reaction Ru(C6H6)(chd)* → Ru(chd)* + C6H6* on Ru(0001) precovered with 10.1 H per nm², 1.59 nm² cell, chd: 1,3-cyclohexadiene
functional: RPBE//rev-vdW-DF2
remark: the search may have missed a lower arrangement of the layer; the path may rise further; only an estimate, as no saddle converged; the reactant is unbound in this method, so this means little
ETS − EIS, with the adsorbed reactant as initial state: 1.03 eV

formation of Mo((CH3)3CN)* and O* from MoO((CH3)3CN)* on the (111) surface of molybdenum
functional: RPBE//rev-vdW-DF2
ETS − EIS, with the adsorbed reactant as initial state: 0.93 eV